Calculated properties

Within HISS + transition-state theory with a kT/h prefactor, a non-defective Si-O bond near the interface of a nitrided SiO$_{2}$ layer on Si(001) (0.9 Å into the amorphous SiO2 from interface 1, total charge 0, reaction: among the atoms of Si-O + H2O, a step that breaks O-H and forms Si-O and O-H) (remark: one path at one site in one model; a more direct path may be much lower; a higher saddle may be missing; the reactants have a lower arrangement; not checked against measurements) is found to have a log10 of the zero-point-energy-corrected forward reaction frequency in Hz (s⁻¹) at 125 °C of -15.1 and a log10 of the zero-point-energy-corrected forward reaction frequency in Hz (s⁻¹) at 400 °C of -3.5.
Within r2SCAN+rVV10 on rescaled rev-vdW-DF2 geometries, Pd substituting for one Ti atom at a depth of 5.1 Å in Si/Ti-terminated TiSi(210) (axes b < c < a) (remark: the same calculation in rev-vdW-DF2 missed its lab check on pure metals) is found to have a reaction energy ΔE for host + Pd(s) → Pd-substituted host + Ti(s) of 1.92 eV.
Within r2SCAN+rVV10//rev-vdW-DF2, the reaction H2* → 2 H* on Al/Sc-terminated Al3Sc(111) precovered with 16.4 Al per nm² (1.16 nm² cell) (remark: the same calculation in rev-vdW-DF2 missed its lab check on clean surfaces' barriers; it binds differently on the clean surface) is found to have a transition-state energy relative to that on the clean surface, both referenced to the gas phase of 0.58 eV.
Within HSE06 on r2SCAN geometries, an In atom (bonded to 6 O; 2.88 Å from the defect) at interstitial H (charge -1; as a hydroxyl; nearest metals Zn at 2.4 Å, In at 2.6 Å, In at 2.7 Å, Zn at 2.8 Å and In at 2.9 Å) in amorphous InZnO_x (In/Zn = 2/1) (remark: such values missed their lab check, which had only other elements; a learned potential made the glass; it may ionize in a larger cell; metals trap two of the electrons, and in HSE06 such forms are almost never as stable as charge +1; includes a lasting rearrangement of the glass) is found to have a ¹¹⁵In nuclear quadrupole coupling constant (C_Q) of 305 MHz.
Within HSE06 on r2SCAN+rVV10 geometries, wurtzite AlN with 4.17% Zn on the cation sublattice and 4.17% O on the anion sublattice (stress-free, one quasi-random Al46Zn2N46O2 cell, lowest unconstrained path found for polarization reversal in 48 formula units) is found to have a calculated bandgap (at the transition state) of 4.77 eV.
the reaction Si3H8* → SiH3SiH2* + SiH3* on Si-terminated NbSi2(10-12) precovered with 5.2 I per nm² (1.53 nm² cell) was studied in harmonic transition-state theory on optB88-vdW//rev-vdW-DF2 (remark: the same calculation in rev-vdW-DF2 missed its lab check on clean surfaces' barriers; the layer rearranges into a higher form than its reference, and a lower one may exist; an adsorbed state may be short-lived; DFT didn't follow the whole path), where its log10 k$_{b}$ (s⁻¹ per site, unit coverages) at 300 °C equals -3.6.
The (V$_\text{As}$–Be$_\text{Ga}$) defect complex in gallium arsenide (charge +1, spin 1/2, about Cs symmetry, nucleus: Ga with 3 As at 2.40 to 2.41 Å, 4.22 Å from the atom with the most spin, mean of 2 alike) was studied in HSE06 (remark: this charge is never the stable one; the isotropic part lacks core polarization), where its gallium-69 contact hyperfine constant equals 20.0 MHz and its anisotropic part (A∥ − a$_{iso}$)/2 of the ⁶⁹Ga hyperfine interaction equals 14.0 MHz.
Within DD-PBE0 on HSE06 geometries, the (Sb$_\text{Si}$–Au$_\text{Si}$) defect complex in silicon (charge -1, spin 1/2, about Cs symmetry, nucleus: Au with 3 Si at 2.35 to 2.37 Å and 1 Sb at 2.64 Å, part of the defect and with the most spin) is found to have a spin-up minus spin-down electron count in the atom's Voronoi cell of 0.183 electrons.
bilayer MoSSe in AbA/AbA stacking with the Se planes facing (bottom layer S-Mo-Se, top layer Se-Mo-S, read upward) (at -2% biaxial strain, sites lettered from the bottom, anions in capitals) was studied in r2SCAN+rVV10 (remark: not checked against measurements), where its ΔE relative to AbA BcB stacking equals 59.67 meV per unit cell and its perpendicular distance between facing atomic planes of neighbouring layers equals 3.874 Å.
Vanadium (V, which isn't a vacancy) on B's site in zinc-blende BP [F-43m] (in the growth that favours it most, with chemical potentials relative to the elements of -1.72 eV for V and -0.84 eV for B) was studied in r2SCAN with HSE06 band edges (remark: the defect may not keep this charge in a larger cell; not checked against measurements), where its formation energy E$_{f}$ of the defect with charge +2 for a Fermi level at the top of the valence band equals 4.42 eV.
A pair of substitutional manganese (replacing cobalt) and interstitial carbon atoms in cobalt [Fm-3m] (108-site supercell, 1.95 Å apart, sharing 4 host neighbours, C beside 5 Co, antiparallel moments) was studied in PBEsol on rescaled r2SCAN geometries (remark: not checked against measurements), where its binding energy E$_{b}$ (positive values indicate an attractive interaction) equals 0.135 eV.
Within rev-vdW-DF2//r2SCAN+rVV10, the reaction ZrH4* → Zr vacancy + ZrH4(g) at a top Zr atom (originally bonded to 6 F) on a-ZrF$_{4}$ (1.39 nm² cell) (remark: not checked against measurements; one site of one small amorphous model) is found to have a ΔE$_{des}$ of the etch product of 4.08 eV.
Ca migration by the vacancy mechanism in W2C [P-31m] (on W's site, paired with a vacancy of W) was studied in RPBE on r2SCAN geometries (remark: not checked against measurements; activation energies built on it missed their lab check), where its diffusion barrier along [001] equals 3.42 eV, its upper-bound activation energy for migration in three dimensions equals 3.56 eV and its peak energy of the highest impurity–vacancy exchange step, measured from the most strongly bound impurity–vacancy pair equals 1.66 eV.
Within r2SCAN on HSE06 geometries, a Ta$_\text{Ge}$ center in germanium (at the measured lattice, charge -1, spin 1, about Td symmetry, nucleus: Ge with 4 Ge at 2.44 to 2.45 Å, 4.03 Å from the atom with the most spin, mean of 12 alike) is found to have a spin-up minus spin-down electron count in the atom's Voronoi cell of 0.018 electrons.
c-BN:Ge (F-43m) with Ge_B on 6.25% of B sites, 5.3×10²¹ cm⁻³ (periodic array of neutral dopants, at the undoped r2SCAN lattice, no spin-orbit coupling) was studied in HSE06 on r2SCAN geometries (remark: not checked against measurements), where its E$_{F}$ relative to the CB edge (undoped host, equal number of excess electrons, jellium countercharge) equals 1.209 eV.
Within r2SCAN+rVV10, Y-doped polar orthorhombic HfO$_{2}$ (Pca2₁) with Y on 6.25% of cation sites and charge-compensating vacancies on 1.56% of O sites ((111) film at +2% biaxial strain, one quasi-random Hf30Y2O63 cell, uniform polarization reversal with oxygen crossing the cation planes, through Pbcm) (remark: this method missed its lab check; real films switch at far lower fields) is found to have an intrinsic coercive field for forward switching, from the steepest slope of the energy path of 20.1 MV/cm and an intrinsic switching field from the maximum slope of the energy path, backward of 18.9 MV/cm.
Within r2SCAN, the Cl-F pair (both atoms off-center substitutionals on Ru sites) in Ru [#194] (96 sites, Cl–F distance 2.94 Å, site-to-site distance 3.79 Å, zero shared host neighbours, Cl 3-fold and F 3-fold coordinated by Ru) is found to have a d$_{min}$(F-Ru) of 2.14 Å and an off-center displacement of F of 0.74 Å.
The band of the O-H stretch of OH bonded to Al (one mode per cell) at the reacting site after the step O-H* + HfCl4 → O-HfCl3* + HCl on hydroxylated (1-102) surface of α-Al$_{2}$O$_{3}$ at OH coverages of 4.1 nm⁻² (terminal) and 4.1 nm⁻² (bridging) (1.2 nm² cell) was studied in rev-vdW-DF2 (remark: such values missed their lab check in r2SCAN+rVV10; the product may have lower forms), where its harmonic normal-mode frequency equals 3739 1/cm.
A Li$_\text{i}$ center in 2H-molybdenum diselenide [P6$_{3}$/mmc] was studied in HSE06 + a hydrogenic model with r2SCAN's band mass (remark: a lower state may be missing; this method missed its lab check), where its trap level E$_{t}$ − E$_{v}$ (0/+) equals 1.36 eV and its trap depth E$_{c}$ − E$_{t}$ (0/+) equals 0.05 eV.
an uncharged 180° domain wall in an SnS-type monolayer of SiS (started on a row with an upper metal, two walls per 6 cells) was studied in r2SCAN+rVV10 (remark: not checked against measurements; the wall may be at a saddle, and functionals differ widely), where its wall line energy γ$_{DW}$ (negative values indicate a preference for stripes) equals 331.91 meV/Å and its maximum polar displacement between domain walls normalized to the single-domain value equals 1.06.
The (Ti$_\text{Mg}$–Na$_\text{Mg}$) defect complex in magnesium oxide (in its lowest form at each charge) was studied in r2SCAN (remark: the supercell may bias an open shell's anisotropy; not checked against measurements), where its minimum dE_f/dε over defect orientations for biaxial tensile strain in the (001) plane, q = -1, E$_{F}$ at the VBM equals -141 meV/%, its largest (most positive) strain derivative of the formation energy among defect orientations, (001) biaxial tension, charge state -1, Fermi level at the valence band maximum equals -101 meV/%, its lowest slope of formation energy vs. tensile strain among defect orientations, uniaxial stress along [110], charge -1, Fermi level at the valence band maximum equals -67 meV/% and its maximum strain derivative of the defect formation energy over orientations, uniaxial tension along [110], charge state -1, Fermi level at the VBM equals -46 meV/%.
Within PBEsol on rescaled r2SCAN geometries, a free-standing 1.07 nm thick (100) film of Al2Sc [Fd-3m] (11 atomic layers, both faces Al-terminated) (remark: not checked against measurements) is found to have an E − E$_{bulk}$ per atom (0 K, μ of excess atoms set to that of metallic Al) of 0.311 eV atom⁻¹ and an excess energy per unit nominal surface area at 0 K with metallic aluminum as the reference for surplus atoms of 1.49 J m-2.
Within r2SCAN with HSE06 band edges + a polaron self-interaction correction, a Sr$_\text{Sc}$ center in ordered Sc$_{0.125}$Al$_{0.875}$N [Cm] (an ordered alloy) (remark: this method missed its lab check on levels) is found to have a ZPL energy for electron capture by the 0 charge state of 3.37 eV, a lattice relaxation energy for electron capture by the 0 charge state of 0.74 eV, an average vibrational quantum for electron capture by a centre of charge 0 of 70 meV, a lower bound on the Huang–Rhys factor S for electron capture in charge state 0 of 10.5, a classical ΔE$_{b}$ for nonradiative electron capture at charge 0 of 2.35 eV and an emission bandwidth at room temperature for electron capture by a center of charge 0 of 0.57 eV.
The (V$_\text{Si}$–S$_\text{C}$) defect complex in 4H-silicon carbide (4H polytype, charge -1, spin 1/2, on the hexagonal site of C and the quasi-cubic site of Si, about C1 symmetry, nucleus: S with 3 Si at 2.16 to 2.18 Å, part of the defect, 3.02 Å from the atom with the most spin) was studied in DD-PBE0 on HSE06 geometries (remark: the isotropic part lacks core polarization), where its isotropic ³³S hyperfine constant equals 5.62 MHz and its ³³S anisotropic hf interaction constant b (A$_{parallel}$ = a$_{iso}$ + 2b) equals 1.63 MHz.